{"compound": "monoclinic ZrO2", "space_group": "P21/c", "system": "Cl on O's site next to Nb on Zr's site, charge -1, spin 1/2, on the O site with 3 Zr at a mean 2.09 Å, about C1 symmetry, nucleus: Zr with 7 O at 2.06 to 2.30 Å, 3.4 Å from the atom with the most spin", "method": "DFT-HSE06", "remark": "not checked against measurements; the sign means little, as η is near 1", "⁹¹Zr quadrupole coupling constant CQ [MHz]": -23.0, "nuclear quadrupole coupling asymmetry η": 0.99}
{"compound": "zircon-type ZrSiO4", "system": "substitutional Al impurity at the Si site, charge 0, spin 1/2, about Cs symmetry, nucleus: Zr with 8 O at 2.07 to 2.30 Å, 2.22 Å from the atom with the most spin", "method": "PBEsol on HSE06 geometries", "remark": "a lower, rearranged state exists; the sign means little, as η is near 1", "⁹¹Zr quadrupole coupling constant CQ [MHz]": -19.1}
{"compound": "hafnium zirconium oxide (HfZrO4)", "space_group": "Pc", "system": "pair made of a substitutional F impurity at the O site and a substitutional F impurity at the O site, polar orthorhombic phase, Hf and Zr in alternate (001) planes, charge +1, spin 1/2, on the O site with 1 Hf and 2 Zr at a mean 2.11 Å and the O site with 2 Hf and 1 Zr at a mean 2.11 Å, about C1 symmetry, nucleus: Zr with 5 O at 2.13 to 2.22 Å and 2 F at 2.18 to 2.33 Å, with the most spin", "method": "DFT-HSE06", "remark": "not checked against measurements; this charge is never the stable one; the sign means little, as η is near 1", "⁹¹Zr quadrupole coupling constant CQ [MHz]": 48.3, "nuclear quadrupole coupling asymmetry η": 0.97}
{"compound": "aluminum nitride (AlN)", "system": "pair made of a substitutional Ti impurity at the Al site and a substitutional Zr impurity at the Al site, charge +1, spin 1/2, about Cs symmetry, nucleus: Zr with 5 N at 2.03 to 2.87 Å, part of the defect, 3.12 Å from the atom with the most spin", "method": "r2SCAN on HSE06 geometries", "remark": "not checked against measurements", "⁹¹Zr quadrupole coupling constant CQ [MHz]": -20.1}